Simulation summary

| compound | symmetry | system | method | remark | result |
|---|---|---|---|---|---|
| Si | Fd-3m | cleavage through a sheet of interstitial F in the (111) plane, 1.95 F per nm² or 1 per 4 primitive cells of the plane, neutral cell, cut between atomic planes 2.36 Å apart | PBEsol on rescaled r2SCAN geometries | not checked against measurements | W$_{sep}$(with F) − W$_{sep}$(pure) per F atom for rigid cleavage -2.55 eV; σ$_{max}$ of the rigid traction–separation curve (estimated at the r²SCAN peak position) 16.9 GPa; relative shift of the maximum traction from the pure-crystal value, estimated at the opening of maximum traction in r2SCAN -20.8 % |
| pristine Ru(0001) | - | surface Ru atom (bonded to 9 Ru, and to Si of the adsorbate; level with the adsorbate-free surface's top heavy atom; one of 3 alike) beside reacted SiCl2 (split into ClSi (on Ru) and Cl (on Ru)), adsorbed at a surface density of 0.99 × 10¹⁴ per cm² | r2SCAN ΔSCF on r2SCAN+rVV10 geometries | its lab check passed, but had no case like this; other products may be lower | Ru 3d5/2 core-level binding energy (CLBE, Fermi-level reference, aligned to one measured peak) 279.59 eV; Ru 3d5/2 BE shift from the substrate signal -0.40 eV; initial-state part of BE(Ru 3d5/2) − BE(substrate Ru 3d5/2) -0.38 eV; relaxation contribution to the Ru 3d5/2 chemical shift with respect to the substrate peak -0.02 eV |
| a-InGaZnO$_{4}$ (cooling rate 3 K/ps) | - | O atom (of a hydroxyl; neighbours Zn at 2.05 Å (which has 5 O), Zn at 2.08 Å (5 O), In at 2.34 Å (5 O); H at 0.973 Å; 0.97 Å from the defect) at interstitial H (charge +1; as a hydroxyl; nearest metals Zn at 2.5 Å, Zn at 2.6 Å, In at 2.7 Å, Zn at 2.9 Å and Zn at 3.0 Å) | r2SCAN ΔSCF | a learned potential made the glass; without the cell's charged background, about 0.2 eV higher per unit of positive charge | O 1s XPS binding energy shift vs. the mean over O atoms in the defect-free film 1.46 eV |
| amorphous SiO2 with 4.1 OH per nm² | - | etch step (*O)3SiF + CHF3(g) → (*O)2SiF2 + *OCHF2 (CHF3 breaking the Si-O back bond), at the Si that starts bonded to F at 1.58, O at 1.60, O at 1.61 and O at 1.63 Å, whose 1.63 Å bond breaks, 1.45 nm² cell | r2SCAN+rVV10 | not checked against measurements; one patch of a glass that a learned potential made; one site of one small amorphous model; the reference surface relaxed to a lower form; the surface is metastable, as it has a lower form | pre-reaction adsorption energy (negative = favorable) -0.40 eV; product energy relative to the separated reactants -1.47 eV |